When Ga on Al's site next to S on N's site in wurtzite AlN (P63mc) (charge 0, spin 1/2, about Cs symmetry, nucleus: Al with 4 N at 1.89 to 1.92 Å, 2.64 Å from the atom with the most spin, mean of 2 alike) is calculated with HSE06 (remark: the isotropic part lacks core polarization), the ²⁷Al isotropic hyperfine coupling constant is -3.34 MHz and the ²⁷Al anisotropic hyperfine constant b (A∥ = a + 2b) is 6.13 MHz.